At the DFT-r2SCAN level, a fluorine-on-nitrogen substitution (F_N) in rock-salt yttrium(III) nitride (space group Fm-3m) (12.5% F doping) shows a lattice constant a of 4.891 Å, a mean distance from the doped site to its 6 nearest neighbours of 2.523 Å and a change in volume per atom of -0.302 %.